First-principles data

At the HSE06 level, Ba2TiSnO6 in Fm-3m shows a computed band gap of 4.48 eV. At the LDA level, Hf15NbGe16 in Cm shows a computed band gap of 0.00 eV. At the r²SCAN+U level, thortveitite-type Mn2P2O7 in C2/m shows a computed band gap of 4.29 eV. At the r²SCAN+rVV10 level, TlDy4In3Se8 in R-3m (remark: 4f levels left out) shows a computed band gap of 0.95 eV. According to HSE06, MgZnSnO4 in I-42d has a computed band gap of 4.03 eV. According to HSE06, Sr2ZrGeO6 in R-3 has a computed band gap of 6.06 eV. According to HSE06, Sr5Zr3F22 in P21212 has a computed band gap of 7.83 eV. According to HSE06, ordered LaAs0.25P0.75 in Pm-3m has a computed band gap of 0.08 eV. According to r²SCAN, Nb2TcB2 in P4/mbm has a computed band gap of 0.00 eV. At the r²SCAN level, AcBi12Sc11O36 in P1 shows a computed band gap of 2.70 eV. At the HSE06 level, CsNd2CuSe3S in Cmcm (remark: 4f levels left out) shows a computed band gap of 1.56 eV. At the HSE06 level, KLiMgSiTe4 in I-4 shows a computed band gap of 2.14 eV.